| formula | space group | method | result |
|---|---|---|---|
| LuIrSn | P-62m | r2SCAN | Lu 5d projected DOS at the Fermi level (states/eV per Lu atom) 0.56; Lu 4f projected DOS at the Fermi level (states/eV per Lu atom) 0.005; Ir 5d projected DOS at the Fermi level (states/eV per Ir atom) 0.48; Sn 5s projected DOS at the Fermi level (states/eV per Sn atom) 0.016; Sn 5p projected DOS at the Fermi level (states/eV per Sn atom) 0.48 |
| Mg3TiNi2 | Fd-3m | r2SCAN | Ti 3d projected DOS at the Fermi level (states/eV per Ti atom) 0.80; Ni 3d projected DOS at the Fermi level (states/eV per Ni atom) 0.34 |
| La5Cu2Au3Al15 | I4mm, tetragonal | r2SCAN | La 5d projected DOS at the Fermi level (states/eV per La atom) 0.43; La 4f projected DOS at the Fermi level (states/eV per La atom) 0.058; Cu 3d projected DOS at the Fermi level (states/eV per Cu atom) 0.054; Au 5d projected DOS at the Fermi level (states/eV per Au atom) 0.048; Al 3p projected DOS at the Fermi level (states/eV per Al atom) 0.18 |
| YTaRh2 | P4/mmm, tetragonal | r2SCAN | Y 4d projected DOS at the Fermi level (states/eV per Y atom) 0.98; Ta 5d projected DOS at the Fermi level (states/eV per Ta atom) 0.76; Rh 4d projected DOS at the Fermi level (states/eV per Rh atom) 0.49 |
| Ru5Rh | Amm2, orthorhombic | r2SCAN | Ru 4d projected DOS at the Fermi level (states/eV per Ru atom) 0.72; Rh 4d projected DOS at the Fermi level (states/eV per Rh atom) 0.69 |
| Sc4CuGa3 | R-3m, rhombohedral | r2SCAN | Sc 3d projected DOS at the Fermi level (states/eV per Sc atom) 1.02; Cu 3d projected DOS at the Fermi level (states/eV per Cu atom) 0.27; Ga 4s projected DOS at the Fermi level (states/eV per Ga atom) 0.019; Ga 4p projected DOS at the Fermi level (states/eV per Ga atom) 0.26 |
| Zr2Rh6C | Fm-3m, cubic | r2SCAN | Zr 4d projected DOS at the Fermi level (states/eV per Zr atom) 0.10; Rh 4d projected DOS at the Fermi level (states/eV per Rh atom) 0.99; C 2p projected DOS at the Fermi level (states/eV per C atom) 0.090 |
| MnCuAu2 | I4/mmm | r2SCAN | Mn 3d projected DOS at the Fermi level (states/eV per Mn atom) 0.30; Cu 3d projected DOS at the Fermi level (states/eV per Cu atom) 0.069; Au 5d projected DOS at the Fermi level (states/eV per Au atom) 0.073 |
| Pb3RuO7 | Cmmm, orthorhombic | r2SCAN | Pb 6s projected DOS at the Fermi level (states/eV per Pb atom) 0.11; Pb 6p projected DOS at the Fermi level (states/eV per Pb atom) 0.024; Ru 4d projected DOS at the Fermi level (states/eV per Ru atom) 0.64; O 2p projected DOS at the Fermi level (states/eV per O atom) 0.11 |
| Cr3Rh4Ir | I4/mmm, tetragonal | r2SCAN | Cr 3d projected DOS at the Fermi level (states/eV per Cr atom) 0.75; Rh 4d projected DOS at the Fermi level (states/eV per Rh atom) 0.58; Ir 5d projected DOS at the Fermi level (states/eV per Ir atom) 0.71 |
| SrPt2Zn2 | P4/nmm, tetragonal | r2SCAN | Sr 4d projected DOS at the Fermi level (states/eV per Sr atom) 0.32; Pt 5d projected DOS at the Fermi level (states/eV per Pt atom) 0.15; Zn 3d projected DOS at the Fermi level (states/eV per Zn atom) 0.007 |
| V4MnRu | P4/mmm | r2SCAN | V 3d projected DOS at the Fermi level (states/eV per V atom) 0.44; Mn 3d projected DOS at the Fermi level (states/eV per Mn atom) 0.31; Ru 4d projected DOS at the Fermi level (states/eV per Ru atom) 0.18 |